First-principles data

Mo grain-boundary diffusion in bcc W, Σ9 (114)/[1-10] symmetric tilt boundary by PBEsol (remark: the same calculation in r2SCAN missed its lab check) -> energy of the substitutional Mo above the most stable state of Mo there 0.00 eV, energy of the pair of substitutional Mo and a vacancy on W sites above the most stable state of Mo there 2.08 eV, energy of the Mo interstitial or interstitialcy above the most stable state of Mo there 1.77 eV
Mo diffusion along the Σ5 (310)[001] symmetric tilt grain boundary in fcc Rh by RPBE (remark: the same calculation in r2SCAN missed its lab check) -> energy of the substitutional Mo above the most stable state of Mo there 0.00 eV, energy of the Mo interstitial or interstitialcy above the most stable state of Mo there 1.07 eV